{"formula": "Sr3EuN2I2", "sg": "P3m1", "xc": "r2SCAN+rVV10", "electron band mass [mₑ]": 0.89}
{"formula": "Sr5In2", "sg": "Ibam", "xc": "r2SCAN meta-GGA", "worst-axis resistivity scaling figure of merit ρ0 × λ [×10⁻¹⁶ Ω m²]": 557}
{"formula": "YSbO2S", "sg": "P2_1/m", "xc": "r2SCAN meta-GGA", "average Bader volume of Y [Å^3]": 13.2, "average Bader volume of Sb [Å^3]": 19.6, "average Bader volume of O [Å^3]": 13.2, "average Bader volume of S [Å^3]": 30.0}
{"formula": "TiNi3Pt4", "sg": "I4/mmm", "xc": "r2SCAN meta-GGA", "mean Bader effective charge QB of Ti [e]": 1.66, "mean Bader effective charge QB of Ni [e]": 0.30, "mean Bader effective charge QB of Pt [e]": -0.64}
{"formula": "Li2TlPuO6", "sg": "R3", "xc": "r2SCAN shifted to the HSE06 gap", "RI at 589 nm (polarization ⊥ c)": 2.61, "index of refraction along c at a wavelength of 589 nm": 2.63}
{"formula": "YInGa2Br6", "sg": "R3", "xc": "r2SCAN+rVV10", "Ga 4p orbital occupancy per atom": 0.9, "Br 4p orbital occupancy per atom": 5.3, "centre of gravity of the occupied Br 4p states with respect to the top of the valence band [eV]": -2.57}
{"formula": "KYZnSe3", "sg": "Cmcm", "xc": "r2SCAN+rVV10 shifted to the HSE06 gap", "RI at 589 nm (along a)": 2.50, "n (E ∥ b, λ = 589 nm)": 2.36, "index of refraction along c at a wavelength of 589 nm": 2.50}
{"formula": "RbRhF4", "sg": "I4/mcm", "xc": "r2SCAN meta-GGA", "mean Bader effective charge QB of Rb [e]": 0.92, "mean Bader effective charge QB of Rh [e]": 1.70, "mean Bader effective charge QB of F [e]": -0.66}